DFT results

Q: What does r²SCAN give for tetragonal Sr2Cu3AgSb4 [P-4m2]?
A: The plasma frequency is 4.40 eV, the rms Fermi velocity is 7.46 ×10⁵ m/s, the resistivity times mean free path is 20.5 ×10⁻¹⁶ Ω m², the lowest plasma frequency is 2.32 eV, the highest plasma frequency is 5.14 eV and the resistivity times mean free path along best axis is 15.6 ×10⁻¹⁶ Ω m².

Task: estimate the r²SCAN result for Rb6TeO6 [R-3].
Answer: electron effective mass 0.46 electron masses

Task: estimate the r2SCAN with spin–orbit coupling result for triclinic C11H11N5O7 [P-1].
Answer: valence spin splitting 0.00 meV, valence spin splitting coefficient α 0.00 eV Å, conduction spin splitting 0.00 meV and conduction spin splitting coefficient α 0.00 eV Å

Task: estimate the r2SCAN shifted to the HSE06 gap result for tetragonal Cs2SiH5F [I4mm].
Answer: refractive index at long wavelengths 1.66, electronic permittivity 2.76, refractive index at 589 nm 1.69, birefringence at long wavelengths 0.029, birefringence at 589 nm 0.035 and Abbe number 33

Q: What does r2SCAN+rVV10 give for Rb3Sr2UTe6 [C2/m]?
A: The electrons per atom (filled shells, Rb 4p) is 6.0, the band centre from the valence band top (filled shells, Rb 4p) is -10.64 eV, the electrons per atom (filled shells, U 6d) is 2.6, the electrons per atom (filled shells, U 5f) is 2.9, the band centre from the valence band top (filled shells, U 5f) is -0.45 eV and the electrons per atom (filled shells, Te 5s) is 1.8.

Task: estimate the r²SCAN result for tetragonal Pt9ZnIn2 [P4/mmm].
Answer: electrons per atom (filled shells, In 5p) 2.1 and band centre from the Fermi level (filled shells, In 5p) -4.73 eV

Task: estimate the r2SCAN+U+rVV10 result for monoclinic CsCrCl3 [C2/c].
Answer: mean field temperature 181 K and Curie Weiss temperature -188 K

Task: estimate the r2SCAN+rVV10 shifted to the HSE06 gap result for rhombohedral ZnMnTe2 [R3m].
Answer: refractive index at long wavelengths 2.65, electronic permittivity 7.04, refractive index at 589 nm 2.94, birefringence at long wavelengths 0.031, birefringence at 589 nm 0.049 and onset of direct absorption at 1 per μm 2.46 eV

Task: estimate the r2SCAN+U result for CuCoF4 [Cmmm].
Answer: site moments (Cu) -0.77 μB and site moments (Co) 2.60 μB

Q: What does r²SCAN give for orthorhombic Sc3HfSi8 [Pmm2]?
A: The bulk modulus is 102 GPa.

Q: What does r²SCAN give for orthorhombic V3WFe2 [Cmmm]?
A: The states at the Fermi level per eV per atom of its element (V 3d) is 0.88, the states at the Fermi level per eV per atom of its element (W 5d) is 0.25 and the states at the Fermi level per eV per atom of its element (Fe 3d) is 0.43.

Q: What does r²SCAN give for Sr2CuAuP2 [P-6m2]?
A: The permittivity at 633 nm (ε1) is 20 and the permittivity at 633 nm (ε2) is 7.2.